Calculated properties

Task: estimate the r²SCAN result for CaIn2O4 (P21/m).
Answer: V/N 14 Å3/atom

Task: estimate the vdW-DF3-opt1 result for Hf3ZrN (Pm-3m) (remark: without LO-TO splitting).
Answer: maximum zone-center phonon frequency (no LO-TO splitting) 497 cm^-1

Task: estimate the HSE12s result for CrMoN (P4/nmm, tetragonal) (using the NbCrN cell parameters).
Answer: calculated E_g 0.0 eV

Task: estimate the LDA result for AlInPSb (Pmc2₁, orthorhombic).
Answer: ΔE_f -0.3 eV atom⁻¹

Q: What does HSE06 give for GaNiCuBa (R3m, rhombohedral) (using the BaIrNiGa cell parameters)?
A: The average DOS within approximately ±0.2 eV of the Fermi level is 0.578 states/eV per atom and the average Fermi velocity is 4.946 10⁵ m/s.

Task: estimate the HSE06+D3(BJ) result for POFCl2 (P21/c) (at 4 GPa).
Answer: V/N 17 Å3/atom

Task: estimate the HSE06 result for NiIrScY (F4̄3m, cubic).
Answer: calculated E_g 0.0 eV

Q: What does PBEsol+DMFT give for ZnRhLa₂C (P4/mmm, tetragonal)?
A: The largest lasting magnetic moment of any d shell in the paramagnetic regime is 0.054 μB, the highest instantaneous on-site magnetic moment of the d electrons is 1.274 μB and the m*/m_band is 1.025.